Computed values

LuTaO₄ (space group #88) by r²SCAN (remark: doubtful: two programs disagree under PBEsol) → mean electron effective mass 2.05 electron masses
LaSF (space group #166) by SevenNet-0 (machine-learned potential) → formation energy -3.05 eV per atom
CdSb2 (space group Pna21) by LDA → hole mass (harmonic mean over directions) 0.309 m_e
AuSn (space group I4/mmm) by r²SCAN (remark: doubtful) → mean Fermi velocity 11.70 10⁵ m/s, resistivity times mean free path, ρλ (along c) 8.310 10⁻¹⁶ Ω m²
NaAgGa2Te4 (space group I-4) by GGA-PBEsol → volume 31.7 Å³ per atom
In₂GaAsSb₂ (space group #115) by HSE → calculated band gap 0.25 eV
LiSb3O4Cl2 (space group Amm2), +3% biaxial strain in the (100) plane, other dimensions held by GGA-PBEsol → lowest optical phonon at the zone centre (negative if imaginary) 61.77 cm⁻¹
NaGeSb (space group #186), biaxial ε∥ = +2%, (0001) plane by vdW-DF3-opt2 → volume 28.3 Å³ per atom
HgSnBi₂ (space group #122) by GGA-PBEsol → formation energy 0.13 eV per atom
Ca₃SnF₂ (space group #63) by GGA-PBEsol (remark: doubtful) → hole mass (harmonic mean over directions) 0.972 m_e
rhombohedral LaGaO₃, -2% [0001] uniaxial strain by r²SCAN → lattice constant a 5.566 Å, lattice constant c 13.09 Å, density 7.281 g/cm³, mean distance to the nearest neighbour 2.065 Å, shortest distance from Ga to its first shell of neighbours 1.975 Å, longest distance from Ga to its first shell of neighbours 1.975 Å [experiment: unstrained LaGaO3 (perovskite, Pnma): density = 7.208 g/cm³ (from unit-cell volume); unstrained LaGaO3 (trigonal, R-3c): a = 5.543, c = 13.437 Å]
α-As₂Te₃ (space group #12), biaxial ε∥ = -1%, (001) plane by DD-r²SCANH → calculated band gap 0.58 eV [experiment: unstrained As2Te3 (monoclinic, C2/m): band gap = 1.0 eV (0 K)]
Mg₂Zn₂S₂SeTe (space group #6) by r²SCAN → mean distance from Zn to its 4 nearest neighbours 2.450 Å, mean distance from Mg to its 4 nearest neighbours 2.576 Å
Rb2K2BeAsP (space group R3m), -3% uniaxial strain along [11-20], other dimensions held by GGA-PBEsol (remark: doubtful) → static dielectric constant 8.2
Zn3InAl (space group P63mc) by r²SCAN (remark: doubtful: the k-mesh, or the interpolation on it, may be too coarse) → density of states within about 0.2 eV of the Fermi level 0.333 states/eV per atom
CrGa₂Se₄ (space group #164) by rVV10 → lowest optical phonon at the zone centre (negative if imaginary) 26.38 cm⁻¹